Simulation summary

GGA-PBE gives HfSiO₄ (F-43m, #216) a highest Gamma-point phonon wavenumber of the calculated cell of 1107 cm-1.
MACE-MPA-0+D3(BJ) (machine-learned potential) predicts that CsRbPt₃S₄ (Cmmm, #65) has a highest Gamma-point phonon wavenumber of the calculated cell of 366.0 cm-1 and an energy per atom referenced to the Fmm2 atomic arrangement of -0.250 meV/atom.
PET-MAD-S 1.6 (machine-learned potential) gives rhombohedral Sb (R-3m) a highest Gamma-point phonon wavenumber of the calculated cell of 159.8 cm-1.
MACE-MPA-0 (machine-learned potential) predicts that TiNbVN₃ (C2/c, #15) has a highest Gamma-point phonon wavenumber of the calculated cell of 570.7 cm-1 and an energy per atom referenced to the Imm2 atomic arrangement of -0.020 meV/atom.
DFT-LDA predicts that MgTiO₃ (I4/mcm, #140) has a highest Gamma-point phonon wavenumber of the calculated cell of 903.4 cm-1.
MACE-MPA-0 (machine-learned potential) gives Rb₂SnCl₆ (P4/mnc, #128) a highest Gamma-point phonon wavenumber of the calculated cell of 288.3 cm-1.
GGA-PBE gives SrPbTi₂O₆ (Imm2, #44) (under uniaxial strain of -1.5% in the [001] direction) a highest Gamma-point phonon wavenumber of the calculated cell of 794.3 cm-1, an elastic strain energy of 1.197 meV/atom and a uniaxial tensile stress (negative in compression) of -2.039 GPa.
SevenNet-l3i5 (machine-learned potential) gives Sr2HfZrO6 (Pmna) a highest Gamma-point phonon wavenumber of the calculated cell of 788.2 cm-1 and an energy per atom referenced to the C2/m atomic arrangement of 1.595 meV/atom.